{"compound": "amorphous SiO2 with a surface OH density of 4.1 nm⁻²", "system": "gain peak (mostly the C-H stretch of CH2 bonded to C and N; the lower in wavenumber of 2 such) in the infrared difference spectrum (after less before, reacting groups only, field normal to the surface, 20 cm-1 line width) of the step O-H* + SiMe3(NC4H8) → O-SiMe2(NC4H8)* + CH4, 1.5 nm² cell", "method": "r2SCAN+rVV10", "remark": "not checked against measurements; one small patch, and a learned potential made the glass; the product may have lower forms", "increase in IIR per cell, reported as one line of the same peak amplitude [km/mol]": 21}
{"compound": "amorphous InGaZnO4 with a surface OH density of 6.9 nm⁻²", "system": "gain peak (mostly the O-H stretch of hydrogen-bonded OH bonded to Ga and In) in the infrared difference spectrum (after less before, reacting groups only, field normal to the surface, 20 cm-1 line width) of the step O-H* + O-SiH2(NEt2)* → (O)2SiH2* + HNEt2 (earlier: SiH2(NEt2)2 binds at O-H and loses NEt2 as HNEt2), 1.2 nm² cell", "method": "r2SCAN+rVV10", "remark": "not checked against measurements; one small patch, and a learned potential made the glass; the product may have lower forms", "increase in IIR per cell, reported as one line of the same peak amplitude [km/mol]": 11}
{"compound": "bare Si(001)-2×1", "system": "gain peak (mostly the Si-H stretch of SiH3 bonded to Si; the highest in wavenumber of 3 such) in the infrared difference spectrum (after less before, reacting groups only, field normal to the surface, 20 cm-1 line width) of the step Si2H6(g) → Si2H5* + H* (at neighbouring atoms of two dimers in one row (bare Si and bare Ge)), 2.4 nm² cell", "method": "r2SCAN+rVV10", "remark": "not checked against measurements; the product may have lower forms", "increase in IIR per cell, reported as one line of the same peak amplitude [km/mol]": 51}
{"compound": "uncovered (110) face of molybdenum", "system": "gain peak (mostly the antisymmetric stretch of H bonded to Mo and Si) in the infrared difference spectrum (after less before, reacting groups only, field normal to the surface, 20 cm-1 line width) of the step SiH4 → SiH3* + H*, 1.1 nm² cell", "method": "r2SCAN+rVV10", "remark": "not checked against measurements; the product may have lower forms", "increase in IIR per cell, reported as one line of the same peak amplitude [km/mol]": 3.0}